First-principles data

* AgMnAtO6 (P312): r²SCAN magnetic moment per atom 0.33 μB/atom